B2 ZnMn [Pm-3m] (in the TaMn lattice) was studied in r²SCAN, where its magnetic moment equals 1.86 μB/atom.

LaCoSb₂ [P4/nmm] was studied in r2SCAN+rVV10, where its density of states within about 0.2 eV of the Fermi level equals 0.536 states/eV per atom, its spin polarisation near the Fermi level equals -27.31 % and its largest spin moment on one atom equals 1.303 μB.